Computed values

Crystal  Space group  System  Theory  Lowest optical phonon at the zone centre (negative if imaginary) [cm⁻¹]  Mean electronic relative permittivity  Long-wavelength refractive index (mean over directions)
BaScAgS₂Se  Cmcm, No. 63  at a pressure of 3 GPa  r2SCAN  47.54  7.021  2.650